Computed values

crystal, symmetry, case, theory, result
RhBO3, Pnma, -, r2SCAN, G 90 GPa; elastic modulus (E) 238 GPa
NiIn4 intermetallic, #64, "(221) surface, nonmagnetic calculation", r2SCAN+rVV10, surface energy 0.75 J/m²
BeCdSn2P4, I-4, -, HSE06, calculated smallest direct gap 1.61 eV; density 4.47 g/cm³; signed distance to the hull of all other phases (positive above) 35 meV per atom
W9Tc11Zn3Si37, P4mm, -, r2SCAN, K0 224 GPa